Simulation summary

Task: estimate the PET-OMat-S (machine-learned potential) result for Mn₃Co₃Pt₂ (P4̄m2).
Answer: compression modulus 149 GPa